Calculated properties

compound	space group	system	method	remark	result	measured
Rb2AuMnCl6	P-3m1	-	DFT-PBE	-	density of electronic states g(E) within roughly 0.2 eV on either side of the Fermi level 0.485 states/eV per atom; electron spin polarization in an energy window around E_F 75.37 %; largest local magnetic moment (spin contribution) 4.011 μB	-
SnTiS	P3m1, No. 156	-	DFT-r2SCAN	-	density of electronic states g(E) within roughly 0.2 eV on either side of the Fermi level 0.530 states/eV per atom; mean Fermi velocity ⟨v_F⟩ 4.218 10⁵ m/s	-
Cr2WMoN4	Pmm2	-	WC	-	density of electronic states g(E) within roughly 0.2 eV on either side of the Fermi level 0.645 states/eV per atom; electron spin polarization in an energy window around E_F 11.22 %; largest local magnetic moment (spin contribution) 0.845 μB	-
Ti4CN3	R-3m, No. 166	under biaxial strain of +1.5% in the (0001) plane, other dimensions fixed	DFT-PBEsol	-	density of electronic states g(E) within roughly 0.2 eV on either side of the Fermi level 0.379 states/eV per atom; ΔE vs. the undeformed cell 8.815 meV per atom; ⟨σ_∥⟩ (tension positive) 9.867 GPa	-
TiMo3N4	P2/m	-	DFT-r2SCAN	-	density of electronic states g(E) within roughly 0.2 eV on either side of the Fermi level 0.418 states/eV per atom	-
rocksalt VN	Fm-3m, No. 225	-	DFT (LDA)	-	density of electronic states g(E) within roughly 0.2 eV on either side of the Fermi level 0.791 states/eV per atom; mean Fermi velocity ⟨v_F⟩ 4.672 10⁵ m/s	-
NbMoN2	P-6m2	at 2.5 GPa	DFT-PBEsol	-	density of electronic states g(E) within roughly 0.2 eV on either side of the Fermi level 0.433 states/eV per atom; mean Fermi velocity ⟨v_F⟩ 5.028 10⁵ m/s	-
Nb2ZrN3	Immm, No. 71	-	DFT-PBEsol	-	density of electronic states g(E) within roughly 0.2 eV on either side of the Fermi level 0.387 states/eV per atom	-
ReWTe4	P-6m2, No. 187	under 3 GPa pressure	rev-vdW-DF2	-	density of electronic states g(E) within roughly 0.2 eV on either side of the Fermi level 0.623 states/eV per atom	-
NiZr2	I4/mcm, No. 140	under 1.5 GPa pressure	DFT-PBEsol	-	density of electronic states g(E) within roughly 0.2 eV on either side of the Fermi level 1.012 states/eV per atom; melting point 1336 K	NiZr2 (CuAl2 type (C16), I4/mcm) at ambient pressure: melting point 1440 K
CoFe	P-6m2, No. 187	fixed FePd cell	rVV10	-	density of electronic states g(E) within roughly 0.2 eV on either side of the Fermi level 1.993 states/eV per atom; mean Fermi velocity ⟨v_F⟩ 1.732 10⁵ m/s; electron spin polarization in an energy window around E_F -83.49 %; largest local magnetic moment (spin contribution) 2.752 μB	unstrained CoFe (CuZn type, Pm-3m): ordered moment 3 μB (for Fe, ordered state)
BiSbO4	P-4m2	at 4 GPa	DFT-PBE	doubtful	density of electronic states g(E) within roughly 0.2 eV on either side of the Fermi level 0.223 states/eV per atom	-
TaSbCl	P3m1, No. 156	-	DFT (LDA)	-	density of electronic states g(E) within roughly 0.2 eV on either side of the Fermi level 0.436 states/eV per atom; mean Fermi velocity ⟨v_F⟩ 5.210 10⁵ m/s	-
ZnSiN2	P-6m2, No. 187	-	r²SCAN+rVV10	-	density of electronic states g(E) within roughly 0.2 eV on either side of the Fermi level 0.362 states/eV per atom; mean Fermi velocity ⟨v_F⟩ 3.583 10⁵ m/s	-
α-NiS	P63/mmc, No. 194	under biaxial strain of +2.4% in the (0001) plane, other dimensions fixed	DFT-PBEsol	-	density of electronic states g(E) within roughly 0.2 eV on either side of the Fermi level 0.672 states/eV per atom; mean Fermi velocity ⟨v_F⟩ 3.575 10⁵ m/s; ΔE vs. the undeformed cell 15.11 meV per atom; ⟨σ_∥⟩ (tension positive) 7.708 GPa	-
Pt6FeMn	P4/mmm, No. 123	-	LAK	-	density of electronic states g(E) within roughly 0.2 eV on either side of the Fermi level 0.423 states/eV per atom; electron spin polarization in an energy window around E_F 4.31 %; largest local magnetic moment (spin contribution) 4.095 μB	-